Simulation summary

1. Y-substituted GaN in the zinc blende structure, with an Y cation site fraction of 4.17%, fully relaxed, single Ga₄₆Y₂N₄₈ SQS: DFT-PBEsol (remark: not checked against measurements) lattice parameter a 4.528 Å
2. baddeleyite-type HfO₂, complex formed by C at the O position and H in an interstitial position (C_O–Hᵢ), oxygen site having 3 hafnium neighbours, mean distance 2.08 Å, excess of spin-up over spin-down worth 0 μB at charge +3 and 1 μB at charge +2, charge +3 relaxed to a metastable form: DD-r2SCAN (remark: it has rearranged away from the named sites; one charge is never the lowest (negative U); the carrier changes its orbital on the way; one vibration describes it poorly; from an extrapolated curve; such barriers missed their lab check, and real ones can be far lower) classical electron-capture energy barrier from the crossing of the configuration-coordinate curves, initial charge +3 0.01 eV, Marcus barrier for electron capture in charge state +3 0.04 eV
3. anatase TiO2 (I41/amd), Al on Ti's site next to a vacancy of O, charge +2, spin 1/2, about C1 symmetry, nucleus: O with 3 Ti at 1.92 to 2.00 Å, 2.73 Å from the atom with the most spin: r2SCAN on HSE06 geometries (remark: the defect's images may have set the spin's place) e²qQ/h for ¹⁷O -0.94 MHz, ∫(ρ↑ − ρ↓) dV over the atom's Voronoi cell 0.044 electrons
4. the gas-phase reaction [BCl2Br]2 → 2 BCl2Br: r2SCAN-D4//PBE0-D3(BJ) (remark: not checked against measurements; the dimer is a loose pair) ΔH_298K of dissociation 7.7 kJ/mol
5. In-Ga-Zn oxide (amorphous, 1:3:2 metal atomic ratio), Ga atom (bonded to 4 O; to 6 O without the defect; 2.20 Å from the defect) at an O vacancy holding one H (charge +1; as H on metal; the missing O was bonded to 2 In, 1 Ga and 1 Zn; nearest metals In at 2.1 Å, In at 2.2 Å, Ga at 2.2 Å, Zn at 2.6 Å and Zn at 3.6 Å): DFT-r2SCAN (remark: not checked against measurements; a learned potential made the glass; without the cell's charged background, about 0.2 eV higher per unit of positive charge; with the core hole its sign may differ) initial-state Ga 1s core-level binding energy shift relative to the Ga average in the defect-free film 0.02 eV, Ga 1s binding energy shift in the initial-state approximation, relative to the same atom without the defect 0.47 eV
6. unsupported 8-cation-layer ZrO₂ (110) slab cleaved from the monoclinic P21/c phase, after adsorption of 1 HF per 39 Å² on each of the two surfaces: r2SCAN+rVV10 (remark: not checked against measurements) σ_surf along the 5.29 Å cell vector (tension-positive convention) -1.45 N/m, surface stress component perpendicular to the 5.29 Å axis (positive in tension) 0.56 N/m, absolute shear surface stress along the 5.29 Å lattice vector 0.09 N/m
7. intermediate in the aqueous cleavage of the Si-O bond of Si(OH)3-OAl(OH)3⁻ (a cluster model of a silicate of Al) by F⁻, 3 further explicit waters, etchant at 1 mol/L, associative path; at this point: adduct: B3LYP-D4/C-PCM (remark: continuum solvation is poor at so high a charge) Si–O distance to the leaving group 1.629 Å, new Si–F bond length 1.894 Å, angle of the new bond relative to the bond to the leaving group 89 degrees
8. the gas-phase dissociation Ru(allyl)I(CO) → RuI(CO) + allyl: r2SCAN-D4//ωB97X-D3(BJ) (remark: not checked against measurements; a ground state's spin is unsure) bond dissociation energy at 0 K 3.36 eV